Calculated properties

## Sr6Co3NiO12 (P1, No. 1)
PBE+U results
largest on-site spin moment: 2.700 μB

## ordered Sn0.125Si0.875C (R3m, No. 160)
PET-OMAD-S+D3(BJ) (machine-learned potential) results
bulk elastic modulus: 205 GPa

## TaFe3 (Fm-3m, No. 225)
r2SCAN results
net magnetic moment μ: 1.44 Bohr magnetons per atom

## AuCo4GaS8 (F-43m, No. 216), P = 4 GPa
PET-OMat-S+D3(BJ) (machine-learned potential) results
V/N: 15.3 A^3/atom

## YScAlN3 (P3m1, No. 156), -2.4% equibiaxial strain in (10-10)
LDA results
remark: doubtful: the gap is so narrow that the bands may be crossed or inverted
calculated energy band gap: 0.08 eV

## PdNiGeSi (P4mm)
RPBE results
electronic density of states near the Fermi level (within about 0.2 eV): 0.298 states/eV per atom

## BaCdPF (P4/nmm, No. 129), +4.5% equibiaxial strain in (001)
PBE results
calculated energy band gap: 0.75 eV

## Co2GeSi (P21)
PBEsol results
lattice constant a: 4.475 Å
length of lattice vector b: 4.476 Å
c-axis length: 4.486 Å
density: 8.079 g/cm3
mean nearest-neighbour (NN) spacing: 2.321 Å
conventional unit cell angle β: 90.53 degrees